Calculated properties

crystal  symmetry  system  theory  remark  result
amorphous In-Ga-Zn-O (In:Ga:Zn = 2:1:1)  -  O atom (neighbours Zn at 2.05 Å (which has 4 O), In at 2.15 Å (6 O), In at 2.17 Å (6 O), In at 2.20 Å (3 O); 3.39 Å from the defect) at an O vacancy (charge 0; the missing O was bonded to 1 In and 2 Ga; nearest metals In at 1.5 Å, Ga at 1.7 Å, Ga at 2.8 Å, Zn at 3.2 Å and Zn at 3.3 Å)  HSE06 ΔSCF on r²SCAN geometries  not checked against measurements; a learned potential made the glass  core-level O 1s binding-energy shift (relative to its element's mean in the defect-free film) -0.20 eV
step from cyclo[C(C)CHCHCHCH]* and O* (initial state) to cyclo[C(C)CCHCHCH]* and OH* (final state) on the Ir(211) facet  -  -  rev-vdW-DF2  not checked against measurements  reaction energy (each species adsorbed separately) 0.25 eV
gaseous In(O2CH)3  -  name: tris(formato)indium  ωB97M-V//ωB97X-D3(BJ)  -  O 2p share of the orbital emptied by vertical ionization 94 %; root-mean-square radius of the orbital emptied by vertical ionization 2.4 Å
gaseous IrH(PF3)4  -  name: hydridotetrakis(trifluorophosphine)iridium  ωB97X-D3(BJ)  -  largest P-Ir-P angle 119 degrees
gallium monoarsenide (GaAs)  F4̄3m, no. 216  in biaxial tension in (111), equal strains in the plane, free along its normal  GGA-PBEsol  -  mean in-plane true stress (at 0.8% biaxial strain) 1.24 GPa; mean in-plane true stress (at 2% biaxial strain) 2.94 GPa; mean in-plane true stress (at 4% biaxial strain) 5.37 GPa; mean in-plane true stress (at 6% biaxial strain) 7.32 GPa; mean in-plane true stress (at 8% biaxial strain) 8.89 GPa; mean in-plane true stress (at 10% biaxial strain) 10.1 GPa
monoclinic (P21/c) HfO2 with Ca on 9.38% of the cation sites and compensating vacancies on 4.69% of the O sites  -  stress-free, one quasi-random Hf29Ca3O61 cell  r²SCAN  -  mean static permittivity (at fixed strain) 16.9; lowest principal static permittivity (at fixed strain) 15.0; middle principal static permittivity (at fixed strain) 17.5; highest principal static permittivity (at fixed strain) 18.4
O-site vacancy in amorphous quaternary In–Ga–Zn–O, In:Ga:Zn = 3:2:1  -  -  HSE06 (relaxed in HSE06)  a learned potential made the glass; not checked against measurements; the RPA puts such levels lower in energy; some of its traps are shallow in r2SCAN, and may ionise in a larger cell  standard deviation over sites of the transition level (+2/0) 0.30 eV; standard deviation over sites of the transition level (+2/0, after any downhill hop at each charge) 0.29 eV; standard deviation over sites of the transition level (+2/0, with both charges kept at one site) 0.28 eV
O vacancy near an interface of the HfO₂/SiO₂/Si(001) stack  -  0.8 Å into the amorphous SiO2 from interface 3, the second interface of SiO2 with HfO2, total charge +1, reaction: H in the O vacancy → the vacancy + H on a nearby anion  HISS  one path at one site in one model; the products have a lower arrangement; not checked against measurements  reverse barrier 0.42 eV; reaction energy (final less initial state) 1.73 eV
a-InGaZnO₄ (low density, 4.75 g/cc)  -  O atom (bonded to 2 In, 1 Ga and 1 Zn; 3.04 Å from the defect) at interstitial H (charge -1; as H on metal; nearest metals Ga at 1.7 Å, In at 2.0 Å, In at 2.4 Å, In at 3.2 Å and Ga at 3.4 Å)  r²SCAN  not checked against measurements; a learned potential made the glass; usually not the lowest form at this charge; without the cell's charged background, about 0.2 eV higher per unit of positive charge; with the core hole its sign may differ  initial-state O 1s binding-energy shift (relative to its element's mean in the defect-free film) -0.09 eV; initial-state O 1s binding-energy shift (relative to the same atom without the defect) 0.02 eV
tetragonal (P42/nmc) HfO2 with La on 6.25% of the cation sites, Y on 6.25% of the cation sites and compensating vacancies on 3.12% of the O sites  -  stress-free, one quasi-random Hf28La2Y2O62 cell  r²SCAN  not checked against measurements; the tetragonal cell is distorted, and is tetragonal only on average  mean optical permittivity 4.64
gaseous BH2(OH2)  -  name: aquadihydridoboron  CCSD(T)//ωB97X-D3(BJ)  not checked against measurements  anion vertical detachment energy (the anion is in loosely held pieces) 2.70 eV
gaseous CH3Si(CH3)2SiH2Cl  -  -  ωB97X-D3(BJ)  -  dipole moment 2.48 D
bare Ru(0001)  -  reaction AlMe2(OiPr) → AlMe(OiPr)* + Me* (AlMe2(OiPr) = isopropoxodimethylaluminium) at a full inhibitor layer of acetylacetone (enol) (bound by Hacac → C5H7O2* + ½ H2; 2.5 per nm²), less one molecule per cell,, 1.57 nm² cell, gas at 10 Pa  transition-state theory on rev-vdW-DF2//r²SCAN+rVV10  not checked against measurements; other bonds change too; with estimated vibrations  log10 of the reverse rate constant in s⁻¹ (250 °C) -0.5
the gas-phase dissociative electron attachment e⁻ + SiMe3(acac) → SiMe2(acac)⁻ (rearranged) + CH3  -  acac: acetylacetonato  PBE0-D3(BJ)//ωB97X-D3(BJ)  not checked against measurements  thermochemical threshold energy at 0 K 1.86 eV
single adsorbed Cu atom on Cu(111) surface-alloyed with Ir to 25% of the top layer  -  -  RPBE  the same calculation in r2SCAN+rVV10 missed its lab check on metal adatoms; the added element's arrangement is assumed  adsorption energy from the free atom (negative if bound) -2.514 eV
amorphous Al₂O₃ with 7.2 OH/nm²  -  MoCl5 adsorbed on a full inhibitor layer of 1,2,4-triazole (bound by triazole + OH* → C2H2N3* + H2O; 2.7 per nm²), less one molecule per cell,, 1.11 nm² cell, gas at 10 Pa  transition-state theory on optB88-vdW//r²SCAN+rVV10  not checked against measurements; one patch of a glass that a learned potential made; the slab has a lower form; with estimated vibrations  log10 of the equilibrium fractional coverage by the intact molecule, ignoring reactions (400 °C) -0.6
the reaction MoBr4(g) + 8 SiH2I2(g) → MoSi2(s) + 4 SiI4(g) + 2 SiBr2(g) + 8 H2(g)  -  -  CCSD(T) with measured sublimation enthalpies and rev-vdW-DF2's formation energy of the solid  -  reaction enthalpy at 298 K -2.06 eV
gas-phase dissociation InH(NEt2) → In(NEt2) + H  -  -  r²SCAN-D4//ωB97X-D3(BJ)  not checked against measurements  bond dissociation energy at 0 K 1.13 eV
Si-O bond cleavage in Si(OH)₂F-OH by HF in aqueous solution  -  3 further explicit waters, etchant at 1 mol/L, associative path  ωB97M-V/SMD//B3LYP-D4  this method missed its lab check  Gibbs energy of the reactant complex relative to the separated reactants (25 °C) 16.4 kJ/mol; Gibbs energy of the first transition state relative to the separated reactants (Si-F forms and 2 H transfers, 25 °C) 39.7 kJ/mol; Gibbs energy of the first intermediate relative to the separated reactants (adduct, 25 °C) 23.2 kJ/mol; Gibbs energy of the second intermediate relative to the separated reactants (adduct, 25 °C) 12.4 kJ/mol; Gibbs energy of the third transition state relative to the separated reactants (Si-O breaks, 25 °C) 17.4 kJ/mol; Gibbs energy of the product complex relative to the separated reactants (25 °C) 0.2 kJ/mol
clean Si(111)-2×2 with adatoms  -  band of the Si-H stretch of SiH bonded to four Si (one mode per cell) at the reacting site after the step SiH3CH3(g) → SiH2CH3* + H* (at an adatom and the nearest rest atom (bare Si and bare Si)), 1.5 nm² cell  r²SCAN+rVV10  the product may have lower forms  mean length of the stretching bonds 1.499 Å; Cartesian force constant between the bond's two atoms (along the bond) 15.7 eV/Å²
the gas-phase ligand exchange MoOCl3 + AlH3 → MoH(O)Cl2 + AlH2Cl  -  -  CCSD(T)//ωB97X-D3(BJ)  not checked against measurements  reaction enthalpy at 298 K -80.0 kJ/mol
the aqueous equilibrium [NbO(C2H4NO2)(OH)2(H2O)] ⇌ [NbO(C2H4NO2)(OH)3]⁻ + H⁺  -  ligand, in any protonation state: glycinate  ωB97M-V/C-PCM//B3LYP-D4 with no outer waters and a literature proton hydration energy  the same calculation in ωB97M-V/SMD missed its lab check  pKa at 25 °C 7.9
bare W(110)  -  reaction butanal → C4H7O* + H* (by C-H scission), 1.13 nm² cell  optB88-vdW//r²SCAN+rVV10  not checked against measurements  reaction energy (from the separated reactants to the adsorbed products, with the surface annealed) -2.55 eV
P42/nmc tetragonal HfO₂ containing 6.25% lanthanum and 6.25% tantalum on the metal sites  -  stress-free, one quasi-random Hf28La2Ta2O64 cell  r²SCAN+rVV10  the tetragonal cell is distorted, and is tetragonal only on average  volume per cation site 33.82 Å³
C_i in the asymmetric Σ23 (40.5°) (5 1̄4 3)/(5̄ 1̄3 6) GB, bcc Mo  -  site ranked 61 of 82 from the most stable by a learned potential, 0.66 solute atoms per nm²  RPBE  not checked against measurements  segregation energy from its most stable site in bulk Mo (negative if bound) -0.47 eV
m-HfO₂(001) on a-SiO₂  -  O atom (bonded to 2 Hf at 1.92 to 1.94 Å with an angle of 154°; 0.6 Å into the monoclinic HfO2 from the interface) in a stack  r²SCAN ΔSCF on HSE06 geometries  atoms' shifts narrowly missed their lab check; one small model of the interface  core-level O 1s binding-energy shift (relative to the mean line inside the monoclinic HfO2) -0.64 eV
cluster of 6 Al atoms on adsorbate-free Ge(100) in the p(2×2) buckled-dimer reconstruction  -  lowest form found, unreacted with the surface  GGA-PBEsol  the same calculation in r2SCAN+rVV10 missed its lab check; may include a change of the surface itself; a larger cell may hold a lower, longer shape; rests on an intact structure that is metastable against reacting with the surface; the flat form isn't level  energy to detach one atom as an isolated adatom -0.08 eV
the gas-phase dissociative electron attachment e⁻ + Al(allyl)2 → Al(allyl) + allyl⁻  -  -  ωB97M-V//ωB97X-D3(BJ)  not checked against measurements  thermochemical threshold energy at 0 K 0.56 eV
amorphous In-Ga-Zn-O (In:Ga:Zn = 2:2:1)  -  In atom (with a share of the trapped electrons; neighbours O at 2.30, 2.31, 2.53 and 2.61 Å; nearest metal In at 2.99 Å; 3.05 Å from the defect) at interstitial H (charge -1; as a hydroxyl; nearest metals Ga at 2.4 Å, In at 2.4 Å, Zn at 2.5 Å, Zn at 2.7 Å and In at 3.1 Å)  r²SCAN ΔSCF  not checked against measurements; a learned potential made the glass; metals trap two of the electrons, and in HSE06 such forms are almost never as stable as charge +1; includes a lasting rearrangement of the glass; without the cell's charged background, about 0.2 eV higher per unit of positive charge  core-level In 3d binding-energy shift (relative to its element's mean in the defect-free film) 0.01 eV
bare wurtzite ZnO(10-10)  -  reaction Zn(CF3COO)2* + 2 H* (on O) → Zn vacancy holding 2 H + Zn(CF3COO)2(g) at a top Zn atom (originally bonded to 3 O), 1.34 nm² cell  r²SCAN+rVV10  not checked against measurements; a state may be metastable  desorption energy of the etch product 4.30 eV
In₂O₃ (bixbyite), (111) surface, no adsorbates  -  reaction InCl3(py)2* + 3 H* (on O) → In vacancy holding 3 H + InCl3(py)2(g) (py = pyridine) at a top In atom (originally bonded to 5 O), 1.78 nm² cell  HSE06-D3(BJ)//r²SCAN+rVV10  not checked against measurements; a state may be metastable  desorption energy of the etch product 3.05 eV
P replacing Al at the Σ11(113)[11̄0] symmetric tilt GB of L1_2-Al₃Sc  -  substituting for Al 2.6 Å from the boundary plane, one solute atom per 1.11 nm²  r²SCAN  not checked against measurements  segregation energy from a substitutional site in bulk Al3Sc (negative if bound) -0.47 eV